{"formula": "tetragonal Ni5AlAs", "sg": "#123", "case": "neutral Al vacancy defect, 28-atom cell", "xc": "DFT-PBEsol", "density of electronic states g(E) within roughly 0.4 eV on either side of the Fermi level [states/eV per atom]": 0.975}
{"formula": "tetragonal Y2RhCoC", "sg": "#123", "case": "neutral Co vacancy defect, 30-atom cell", "xc": "DFT-r2SCAN", "density of electronic states g(E) within roughly 0.4 eV on either side of the Fermi level [states/eV per atom]": 0.597}
{"formula": "tetragonal NiCuSn4", "sg": "#123", "case": "substitutional Al impurity at the Sn site, 1 in 16", "xc": "DFT-HSE06", "density of electronic states g(E) within roughly 0.4 eV on either side of the Fermi level [states/eV per atom]": 0.316}
{"formula": "orthorhombic ScZr2Fe", "sg": "#62", "xc": "DFT-PBEsol", "density of electronic states g(E) within roughly 0.4 eV on either side of the Fermi level [states/eV per atom]": 1.097}